Computed values

Within OFR2, WIr7 (Fm-3m) is found to have an average DOS within approximately ±0.4 eV of the Fermi level of 0.732 states/eV per atom.

Within r2SCAN+rVV10, substitutional rhenium on the manganese site in MnAl (Pm-3m) (sublattice concentration 1/16) is found to have an average DOS within approximately ±0.4 eV of the Fermi level of 0.506 states/eV per atom, a spin polarization near E_F of -36.08 %, a total magnetic moment per cell of 48.6 Bohr magnetons and a largest single-site spin moment (m_max) of 3.473 Bohr magnetons.

Ta4Ir (I4/m) was studied in OFR2, where its average DOS within approximately ±0.4 eV of the Fermi level equals 0.652 states/eV per atom.

Within HSE06 hybrid DFT, substitutional cobalt on the silicon site in hexagonal Ti5Si3 (sublattice concentration 1/12) is found to have an average DOS within approximately ±0.4 eV of the Fermi level of 0.489 states/eV per atom.

Zr6AlGaP (P-6) was studied in AM05, where its average DOS within approximately ±0.4 eV of the Fermi level equals 0.985 states/eV per atom.

Within HSE06 hybrid DFT, substitutional sulfur on the selenium site (site 7 of 8) in Ta2WMoSe8 (P1) (sublattice concentration 1/16) (remark: doubtful: the cells may differ in a second way, such as a distortion that only some of them made, so their differences needn't come from the stated change) is found to have an average DOS within approximately ±0.4 eV of the Fermi level of 0.224 states/eV per atom.

Neutral antisite tungsten on the titanium sublattice in W2TiMoS8 (P3m1) (periodic cell with 48 atoms) was studied in GFN1-xTB (tight binding), where its average DOS within approximately ±0.4 eV of the Fermi level equals 0.286 states/eV per atom.

Within r2SCAN meta-GGA, a neutral Ir vacancy (site 3 of 3) in Mo2CrIr5 (Amm2) (32-atom cell) is found to have an average DOS within approximately ±0.4 eV of the Fermi level of 0.724 states/eV per atom.

Within DFT-LDA, substitutional tellurium on the selenium site in Zr2Se (P63/mmc) (sublattice concentration 1/8) is found to have an average DOS within approximately ±0.4 eV of the Fermi level of 0.626 states/eV per atom.

Substitutional arsenic on the silicon site in Y4SiPTe2 (P2/m) (sublattice concentration 1/4) was studied in DFT (PBEsol), where its average DOS within approximately ±0.4 eV of the Fermi level equals 0.303 states/eV per atom.

Substitutional tungsten on the scandium site in Mg6LaSc (P4/mmm) (sublattice concentration 1/4) was studied in r2SCAN+rVV10+SOC, where its average DOS within approximately ±0.4 eV of the Fermi level equals 0.568 states/eV per atom.

Within AM05, substitutional rhodium on the iron site in perovskite SrFeO3 (doped with 25% rhodium) is found to have an average DOS within approximately ±0.4 eV of the Fermi level of 0.390 states/eV per atom, a spin polarization near E_F of 10.64 %, a total magnetic moment per cell of 11.53 Bohr magnetons and a largest single-site spin moment (m_max) of 2.733 Bohr magnetons.

Within r2SCAN+D3(BJ), Ga6NAs4Sb (Cm) is found to have an average DOS within approximately ±0.4 eV of the Fermi level of 0.085 states/eV per atom.

Within HSE06+D3(BJ), a neutral nickel vacancy defect (8-fold site) in VNi2Te3 (P21/m) (periodic cell with 24 atoms) is found to have an average DOS within approximately ±0.4 eV of the Fermi level of 0.372 states/eV per atom.

Within r2SCAN+SOC, substitutional oxygen on the phosphorus site (site 3 of 5) in ordered Ta0.125Nb0.875P (Cmm2) (doped with 12.5% oxygen) is found to have an average DOS within approximately ±0.4 eV of the Fermi level of 0.326 states/eV per atom.

Within r2SCAN+SOC, S substituting for N (site 4 of 4) in In5N4P (Cm) (1 in 12) is found to have an average DOS within approximately ±0.4 eV of the Fermi level of 0.087 states/eV per atom.

Within HSE06 hybrid DFT, PtAuBi6 (C2/m) is found to have an average DOS within approximately ±0.4 eV of the Fermi level of 0.420 states/eV per atom.

Within WC, D03 Cu3Al is found to have an average DOS within approximately ±0.4 eV of the Fermi level of 0.263 states/eV per atom.

A neutral aluminum vacancy defect in Cu5AlP (P4/mmm) (periodic cell with 28 atoms) was studied in r2SCAN meta-GGA, where its average DOS within approximately ±0.4 eV of the Fermi level equals 0.301 states/eV per atom.

Within HSE06+D3(BJ), a neutral sulfur vacancy defect (next to 2 Mo and 1 Ti) in TiMo3S6Se2 (Pmm2) (periodic cell with 24 atoms) is found to have an average DOS within approximately ±0.4 eV of the Fermi level of 0.110 states/eV per atom.

A neutral platinum vacancy defect in Fe3PtNi4 (R-3m) (periodic cell with 32 atoms) was studied in r2SCAN meta-GGA, where its average DOS within approximately ±0.4 eV of the Fermi level equals 0.774 states/eV per atom, its spin polarization near E_F equals -65.57 %, its total magnetic moment per cell equals 49.09 Bohr magnetons and its largest single-site spin moment (m_max) equals 3.092 Bohr magnetons.

Substitutional tungsten on the vanadium site in Cu3V2O8 (P21/c) (sublattice concentration 1/4) was studied in DFT (PBEsol) (remark: not the ground state), where its average DOS within approximately ±0.4 eV of the Fermi level equals 0.288 states/eV per atom, its spin polarization near E_F equals -52.34 %, its total magnetic moment per cell equals 4.969 Bohr magnetons and its largest single-site spin moment (m_max) equals 0.558 Bohr magnetons.

Ti3V3Pt2 (R32) was studied in r2SCAN+rVV10, where its average DOS within approximately ±0.4 eV of the Fermi level equals 0.789 states/eV per atom and its formation energy referenced to the Pm-3n phases of Ti3Pt and V3Pt equals -23.57 meV atom⁻¹.

Within r2SCAN meta-GGA, Ba2ScHfO6 (Fm-3m) is found to have an average DOS within approximately ±0.4 eV of the Fermi level of 0.710 states/eV per atom.